Computed values

With CCSD(T)//PBE0-D3(BJ), we obtain for the gas-phase reaction BHF2 → BF + HF (remark: not checked against measurements) a reaction enthalpy at 298 K of 348.1 kJ/mol.
Calculations on an O atom (bonded to 1 In and 3 Zn at 1.98 to 2.13 Å) in amorphous oxide of In and Zn in the atomic ratio 1:3 (defect-free, quenched sample 2) with LAK on r2SCAN geometries (remark: such values missed their lab check; a learned potential made the glass) yield a quadrupole coupling C_Q of ¹⁷O of -1.34 MHz.
Calculations on Cl on O's site in amorphous In-Ga-Zn oxide (In:Ga:Zn = 1:1:4) (Fermi level at the conduction band minimum, against ½Cl2 and ½O2) with HSE06 (remark: a learned potential made the glass; not checked against measurements) yield a standard deviation over sites of the formation energy (charge +1) of 0.67 eV.
With r²SCAN, we obtain for sulfur at the coincidence-site-lattice interface between copper (111) and tantalum-terminated rock-salt TaN(111) (one solute atom per 0.72 nm², matched at 13:9 surface cells, rotated by 13.9°, TaN strained by -2.3% and -2.3%) (remark: this method missed its lab check; an idealized interface, with no sites tried inside the TaN; the partner has distorted; the conductor would break within itself first) a Rice-Wang change in the work of separation per solute atom (negative if embrittling) (solute on the Cu fracture surface) of -1.13 eV and a change in the work of separation per area (solute on the Cu fracture surface) of -0.25 J/m².
With one-shot HSE06 on r2SCAN+rVV10 orbitals and geometries, we obtain for a free-standing (111) slab of polar orthorhombic (Pca21) HfO2 with 5 cation layers (polar axis c, 1×2 cell, with 3 × (OH⁻ added on the positive face and H⁺ added on the negative face) per 90 Å² cell) (remark: not checked against measurements; sensitive to the arrangement of H; the k-mesh can miss a band edge) an ionisation energy (polarization's positive face) of 7.10 eV, an ionisation energy (polarization's negative face) of 6.25 eV, an electron affinity (polarization's positive face) of 1.76 eV, an electron affinity (polarization's negative face) of 0.92 eV and a calculated band gap (counting any surface states) of 5.34 eV.
With r2SCAN on r2SCAN+rVV10 geometries, we obtain for a Mg atom (bonded to 6 C, and to 2 N of the surface) of intact adsorbed MgCp2 on non-crystalline Si3N4 functionalized with NH2 at 4.3 groups/nm² and NH at 4.3 groups/nm² (coverage 0.86 per nm²) (remark: one small patch, and a learned potential made the glass; the surface is metastable, as it has a lower form; partly dissociated, with a bond stretched by over 18%) a Bader charge of Mg (ground state) of 1.66 e, a Bader charge of Mg (with the core hole, counting its charge) of 2.08 e and an adsorbate's gain of Bader electrons with the core hole (which overstates the charge transfer) of 0.20.
With HSE06-D3(BJ)//r2SCAN+rVV10, we obtain for the reaction O-AlCl2* + OH → O-AlCl(OH)* + Cl (ligand's substitution by a radical; following O-H* + AlCl3 → O-AlCl2* + HCl; the grafted Al is bonded to one O and one OH of the surface) on α-cristobalite SiO2(101) with a single-silanol density of 4.9 nm⁻² (1.63 nm² cell) a lowest unoccupied level of the slab (after the step, with any gaseous product gone, relative to vacuum) of -1.49 eV.
Calculations on interstitial H next to interstitial H in MgO (space group Fm-3m) (charge 0, atom: O with 1 H at 1.11 Å and 3 Mg at 1.92 to 1.93 Å, 1.1 Å from the defect) with r2SCAN ΔSCF (remark: such values missed their lab check) yield a core-level O 1s binding-energy shift (relative to the perfect crystal) of -0.21 eV, an initial-state part of the O 1s shift (relative to the perfect crystal) of -0.24 eV and a final-state (screening) part of the O 1s shift (relative to the perfect crystal) of 0.03 eV.